wurtzite ZnO (P63mc, No. 186), (V_{O} + S_{O}) complex, charge +1, spin 1/2, about Cs symmetry, nucleus: Zn with 2 O at 1.93 Å and 1 S at 2.24 Å, with the most spin | r²SCAN on HSE06 geometries (remark: this charge is never the stable one; the isotropic part lacks core polarization) | ⁶⁷Zn isotropic hyperfine interaction A_iso: 96.3 MHz | axial hyperfine parameter b(⁶⁷Zn) (where A∥ = a + 2b): 8.02 MHz